Calculated properties

Within r²SCAN+rVV10, the etch step (*Si)SnF3 + HF(g) → *SiH + SnF4(g) (HF breaking the last Sn-Si back bond; once the site has reacted with 2 F2; Sn in place of the reacting Si atom) on F-terminated Si(100)-(2×1) (one F per dimer atom) (cell area 1.18 nm²) (remark: may include the relief of strain in an etched pit) is found to have a zero-point vibrational energy (ZPVE) correction to the reaction energy, with reactants and products at infinite separation of -0.01 eV.
Within PBEsol on rescaled r²SCAN geometries (VASP), Sc_Ru at the (111) intrinsic stacking fault in Ru (Fm-3m) (with respect to the same site in the bulk) (remark: not checked against measurements) is found to have a segregation energy in a hexagonally stacked layer 1.1 Å from the fault centre of 0.415 eV, an E_seg (cubic stacking, 3.2 Å from the fault midplane) of 0.053 eV and an E_seg (cubic stacking, 5.4 Å from the fault midplane) of -0.114 eV.